Crystal; System; Method; Remark; Isotropic hf interaction constant a of ⁶⁹Ga [MHz]; Axial hyperfine coupling constant b of ⁶⁹Ga (with A∥ = a + 2b) [MHz]
GaN; Cr_Ga, charge +1, spin 1, about C3v symmetry, nucleus: Ga with 4 N at 1.94 to 1.95 Å, 5.52 Å from the atom with the most spin, mean of 3 alike; PBEsol on HSE06 geometries; the isotropic part lacks core polarization; 1.49; 0.13